Computed values

With DFT (r2SCAN), we obtain for Ti2TaNbN4 in I4/mmm a lattice parameter a of 4.333 Å and a cell parameter along the c axis of 8.635 Å.